Calculated properties

compound  symmetry  method  mean free-carrier plasma frequency ω_pl [eV]
Ta2Te  P4/nmm  r²SCAN+rVV10, from the Fermi surface  2.34
Pt₃Tl₂Pb  P6/mmm, no. 191  r²SCAN+rVV10, from the Fermi surface  5.49